Crystal  Symmetry  Functional  Remark  Result
CaIrCuSi2  I-4m2  SCAN  -  volume 16.2 Å^3/atom
Rb6Te2SeS  P3  r²SCAN  doubtful  direction-averaged hole mass mh (harmonic mean) 1.770 m₀